Crystal, Symmetry, System, Theory, Remark, Result
ordered Sn0.5Ge0.5, Pmma, "uniaxially strained by +1.6% along [100], zero transverse strain", DFT-PBEsol, -, strain energy 1.746 meV per atom; uniaxial tensile stress (negative in compression) 1.369 GPa
ordered PbS0.6Se0.4, R-3m, ε_biax = +4.5% in the (0001) plane, DFT-PBEsol, -, "strain energy 24.27 meV per atom; average in-plane normal stress (+ tensile, − compressive) 3.139 GPa"
ordered In0.5Al0.5P0.5As0.5, Pmm2, ε_biax = -3% in the (001) plane, DFT-PBE, -, "strain energy 14.65 meV per atom; average in-plane normal stress (+ tensile, − compressive) -3.173 GPa"
Ag2InSn, P3m1, "+1.6% (0001) biaxial strain, out-of-plane dimension fixed", PET-MAD-S 1.6 (machine-learned potential), -, "strain energy 4.042 meV per atom; average in-plane normal stress (+ tensile, − compressive) 1.779 GPa"
ordered PbW0.5Mo0.5O4, I-4, "+3% (100) biaxial strain, out-of-plane dimension fixed", PET-OMat-S (machine-learned potential), -, "strain energy 10.75 meV per atom; average in-plane normal stress (+ tensile, − compressive) 3.043 GPa"
silver aluminium telluride, P-3m1, ε_biax = -1.5% in the (0001) plane, PET-OMat-S (machine-learned potential), -, "strain energy 2.908 meV per atom; average in-plane normal stress (+ tensile, − compressive) -1.242 GPa"
ordered Si0.5Ge0.5, R-3m, "+1.5% (0001) biaxial strain, out-of-plane dimension fixed", optB88-vdW, -, "strain energy 5.573 meV per atom; average in-plane normal stress (+ tensile, − compressive) 2.595 GPa"
CdPb3Te4, Pm-3m, +1.6% biaxial strain in the (001) plane, PET-OMAD-S (machine-learned potential), -, "strain energy 5.806 meV per atom; average in-plane normal stress (+ tensile, − compressive) 1.738 GPa"
ScInO3, R3c, ε_biax = -1.2% in the (0001) plane, PET-MAD-S 1.6 (machine-learned potential), -, "strain energy 3.807 meV per atom; average in-plane normal stress (+ tensile, − compressive) -4.233 GPa"
tetragonal germania, -, ε_biax = -0.5% in the (001) plane, rigid-ion Morse (force field), -, "strain energy 0.748 meV per atom; average in-plane normal stress (+ tensile, − compressive) -2.577 GPa"
Ti3PtSi4, P21/m, "uniaxially strained by +2.4% along [100], zero transverse strain", PET-MAD-S 1.6 (machine-learned potential), -, strain energy 5.006 meV per atom; uniaxial tensile stress (negative in compression) 4.430 GPa
Sn3GeSi2, P3m1, ε_biax = -0.5% in the (10-10) plane, DFT-PBE, -, "strain energy 0.579 meV per atom; average in-plane normal stress (+ tensile, − compressive) -0.560 GPa"
NbMoPt2, Pm, "+2% (001) biaxial strain, out-of-plane dimension fixed", DFT-r2SCAN, doubtful, strain energy 21.39 meV per atom
RuAl2, I4/mmm, "+1% biaxial strain in the (001) plane, other dimensions held", DFT-PBEsol, -, "strain energy 3.241 meV per atom; average in-plane normal stress (+ tensile, − compressive) 4.048 GPa"
zinc-blende ZnS, -, ε_biax = -3.6% in the (001) plane, DFT-PBE, -, "strain energy 16.41 meV per atom; average in-plane normal stress (+ tensile, − compressive) -3.556 GPa"
Zn2SiGeP4, Pc, +1.2% biaxial strain in the (010) plane, DFT-PBEsol, -, "strain energy 3.120 meV per atom; average in-plane normal stress (+ tensile, − compressive) 2.183 GPa"
3C-silicon carbide, -, "uniaxially strained by +3.6% along [110], zero transverse strain", non-SCC DFTB (tight binding), -, strain energy 16.56 meV per atom; uniaxial tensile stress (negative in compression) 12.47 GPa
WMoN2, Pmma, +2% uniaxial strain along [010], SevenNet-l3i5 (machine-learned potential), -, strain energy 4.003 meV per atom; uniaxial tensile stress (negative in compression) 6.067 GPa
A15 Mo3Ga, Pm-3n, +0.75% uniaxial strain along [001], PET-OMat-S (machine-learned potential), -, strain energy 0.862 meV per atom; uniaxial tensile stress (negative in compression) 2.433 GPa
Ta2NS, Amm2, -1.2% uniaxial strain along [010], PET-OMAD-S (machine-learned potential), -, strain energy 1.384 meV per atom; uniaxial tensile stress (negative in compression) -2.673 GPa
MgLa2Ni2, P4/mbm, ε_biax = +2% in the (001) plane, PET-OMAD-S (machine-learned potential), -, "strain energy 2.331 meV per atom; average in-plane normal stress (+ tensile, − compressive) 0.927 GPa"
GeBiSbSe4, -, "2D sheet, +1.2% in-plane biaxial strain", DFT (LDA), -, strain energy 2.106 meV per atom; mean in-plane 2D stress (positive = tensile) 1.463 N/m
SnSi11, Cm, +1.5% biaxial strain in the (001) plane, SevenNet-l3i5 (machine-learned potential), -, "strain energy 3.972 meV per atom; average in-plane normal stress (+ tensile, − compressive) 1.956 GPa"
ordered Hg0.5Zn0.5O, Cmmm, uniaxial strain ∥ [100]: +2.4%, DFT-PBE, -, strain energy 1.732 meV per atom; uniaxial tensile stress (negative in compression) 1.560 GPa
Pd3Ni5, Pm, ε_biax = +2.4% in the (001) plane, MEAM (force field), -, "strain energy 14.87 meV per atom; average in-plane normal stress (+ tensile, − compressive) 7.336 GPa"
wurtzite ZnO, P63mc, +0.75% uniaxial strain along [11-20], PBE+D3, -, strain energy 0.245 meV per atom; uniaxial tensile stress (negative in compression) 0.948 GPa
AuNiO2, P-4m2, "+3.6% uniaxial strain along [110], other dimensions held", PET-OMat-S (machine-learned potential), -, strain energy 4.503 meV per atom; uniaxial tensile stress (negative in compression) 3.058 GPa
Ba2SrTi3O9, P4/mmm, "uniaxially strained by -4.5% along [100], zero transverse strain", DFT-PBEsol, -, strain energy 30.54 meV per atom; uniaxial tensile stress (negative in compression) -18.64 GPa
CSi9, Cm, "uniaxially strained by -3.6% along [001], zero transverse strain", SevenNet-0 (machine-learned potential), -, strain energy 11.67 meV per atom; uniaxial tensile stress (negative in compression) -5.800 GPa
La4S5O, Cm, "-3.6% (001) biaxial strain, out-of-plane dimension fixed", DFT-PBE, -, "strain energy 32.60 meV per atom; average in-plane normal stress (+ tensile, − compressive) -6.074 GPa"
zinc-blende GaN, F-43m, "+2.25% uniaxial strain along [111], other dimensions held", DFT-PBE, -, strain energy 6.429 meV per atom; uniaxial tensile stress (negative in compression) 7.812 GPa
ordered Sb2S1.5Te1.5, C2/m, "+2% (001) biaxial strain, out-of-plane dimension fixed", DFT (LDA), -, "strain energy 6.020 meV per atom; average in-plane normal stress (+ tensile, − compressive) 1.588 GPa"